Calculated properties

HfAuZn2 (space group No. 216) was studied in r²SCAN, where its density of states at the Fermi level equals 0.30 per eV per atom.